Simulation summary

AlN2Y in P3m1
functional: PBE
density: 4.143 g/cm³
mean distance to the nearest neighbour: 2.007 Å
lattice constant a: 3.478 Å
lattice constant c: 16.52 Å
mean distance from the Y site to its 4 nearest neighbours: 2.210 Å

IrNiRu in I4mm
functional: PBEsol
density: 15.32 g/cm³
mean distance to the nearest neighbour: 2.585 Å
lattice constant a: 2.664 Å
mean distance from the Ir site to its 12 nearest neighbours: 2.631 Å

MnNi3 in P4/mmm
functional: PBEsol
density: 8.868 g/cm³
mean distance to the nearest neighbour: 2.421 Å
lattice constant a: 2.913 Å
lattice constant c: 5.098 Å
mean distance from the Ni site to its 8 nearest neighbours: 2.422 Å

ZnInAlO4 in R3m
functional: PBE
density: 5.537 g/cm³
mean distance to the nearest neighbour: 1.969 Å
lattice constant a: 3.295 Å
lattice constant c: 25.96 Å
mean distance from the Zn site to its 4 nearest neighbours: 2.004 Å

AlTl3 in P4/mmm
functional: PBE
density: 9.457 g/cm³
mean distance to the nearest neighbour: 3.244 Å
lattice constant a: 3.654 Å
lattice constant c: 8.417 Å
mean distance from the Tl site to its 12 nearest neighbours: 3.485 Å

TiRuP in P-62m
functional: PBEsol
density: 7.415 g/cm³
mean distance to the nearest neighbour: 2.441 Å
lattice constant a: 6.204 Å
lattice constant c: 3.626 Å
mean distance from the Ti site to its 11 nearest neighbours: 2.732 Å
lab value: a = 6.325, c = 3.542 Å (ordered Fe2P type)

BaF7HSr3 in Amm2
functional: PBEsol
density: 4.393 g/cm³
mean distance to the nearest neighbour: 2.509 Å
lattice constant a: 4.142 Å
lattice constant b: 8.292 Å
lattice constant c: 11.76 Å
mean distance from the Ba site to its 8 nearest neighbours: 2.614 Å

Mg2O6ScV in Cc
functional: PBE
density: 3.343 g/cm³
mean distance to the nearest neighbour: 1.900 Å
lattice constant a: 11.04 Å
lattice constant b: 7.955 Å
lattice constant c: 5.819 Å
β of the conventional cell: 110.8 °

LaScO3 in R3c
functional: PBEsol
density: 5.837 g/cm³
mean distance to the nearest neighbour: 2.126 Å
lattice constant a: 5.731 Å
lattice constant c: 13.92 Å
mean distance from the La site to its 6 nearest neighbours: 2.497 Å
lab value: LaScO3 (perovskite, Pnma): density = 5.786 g/cm³ (from unit-cell volume)

Al2GaInN4 in P-4m2
functional: PBE
density: 5.039 g/cm³
mean distance to the nearest neighbour: 1.956 Å
lattice constant a: 3.244 Å
lattice constant c: 9.221 Å
mean distance from the N site to its 4 nearest neighbours: 1.994 Å

AsCu2 in P4/nmm
functional: PBEsol
density: 8.120 g/cm³
mean distance to the nearest neighbour: 2.454 Å
lattice constant a: 3.751 Å
lattice constant c: 5.872 Å
mean distance from the Cu site to its first shell of neighbours: 2.586 Å
lab value: a = 3.788, c = 5.942 Å (Cu2Sb type)

ordered Mg0.5Zn0.5Se in P3m1
functional: PBE
density: 4.069 g/cm³
mean distance to the nearest neighbour: 2.521 Å
lattice constant a: 4.144 Å
lattice constant c: 13.59 Å
mean distance from the Se site to its 4 nearest neighbours: 2.542 Å

As2Ga3Sb in Cm
functional: r²SCAN
density: 5.373 g/cm³
mean distance to the nearest neighbour: 2.485 Å
lattice constant a: 21.40 Å
lattice constant b: 4.124 Å
lattice constant c: 7.141 Å
β of the conventional cell: 109.4 °

Be5CdSe6 in P3m1
functional: PBEsol
density: 4.709 g/cm³
mean distance to the nearest neighbour: 2.252 Å
lattice constant a: 3.705 Å
lattice constant c: 18.72 Å
mean distance from the Be site to its 4 nearest neighbours: 2.250 Å

GeSn5O6 in Cm
functional: PBE
density: 5.767 g/cm³
mean distance to the nearest neighbour: 2.190 Å
lattice constant a: 11.36 Å
lattice constant b: 5.412 Å
lattice constant c: 7.364 Å
β of the conventional cell: 104.2 °

ordered CoGe0.25Si0.75 in Pmc2_1
functional: PBEsol
density: 7.009 g/cm³
mean distance to the nearest neighbour: 2.271 Å
lattice constant a: 2.927 Å
lattice constant b: 11.98 Å
lattice constant c: 5.305 Å
mean distance from the Co site to its 10 nearest neighbours: 2.496 Å

SnO2 in P6222
functional: r²SCAN
density: 3.670 g/cm³
mean distance to the nearest neighbour: 1.925 Å
lattice constant a: 5.990 Å
lattice constant c: 6.584 Å
mean distance from the Sn site to its 4 nearest neighbours: 1.925 Å
lab value: SnO2 (cassiterite, P42/mnm): density = 6.99 g/cm³ (pure material)

B2NiPd in Pmn2_1
functional: PBEsol
density: 8.561 g/cm³
mean distance to the nearest neighbour: 1.973 Å
lattice constant a: 3.026 Å
lattice constant b: 5.857 Å
lattice constant c: 4.088 Å
mean distance from the Pd site to its 7 nearest neighbours: 2.351 Å

Al2As5B2In4Sb3 in C2
functional: r²SCAN
density: 5.284 g/cm³
mean distance to the nearest neighbour: 2.380 Å
lattice constant a: 8.163 Å
lattice constant b: 11.93 Å
lattice constant c: 8.228 Å
β of the conventional cell: 90.18 °

AgBr6K2W in Fm-3m
functional: PBEsol
density: 4.778 g/cm³
mean distance to the nearest neighbour: 2.801 Å
lattice constant a: 10.57 Å
mean distance from the W site to its 6 nearest neighbours: 2.542 Å

simple cubic Bi
functional: r²SCAN
density: 10.05 g/cm³
mean distance to the nearest neighbour: 3.256 Å
lattice constant a: 3.256 Å
mean distance from the Bi site to its 6 nearest neighbours: 3.256 Å
lab value: Bi (rhombohedral, R-3m): density = 9.8 g/cm³ (298 K)

C3Ta2V in P-3m1
functional: r²SCAN
density: 11.87 g/cm³
mean distance to the nearest neighbour: 2.173 Å
lattice constant a: 3.107 Å
lattice constant c: 7.512 Å
mean distance from the V site to its 6 nearest neighbours: 2.141 Å

Ag5Pd4Sn3 in P3m1
functional: PBEsol
density: 10.77 g/cm³
mean distance to the nearest neighbour: 2.750 Å
lattice constant a: 4.580 Å
lattice constant c: 11.22 Å
mean distance from the Pd site to its first shell of neighbours: 2.924 Å

B5N8Sb3 in P3m1
functional: PBE+D3(BJ)
density: 4.709 g/cm³
mean distance to the nearest neighbour: 1.783 Å
lattice constant a: 2.754 Å
lattice constant c: 28.54 Å
mean distance from the Sb site to its first shell of neighbours: 2.155 Å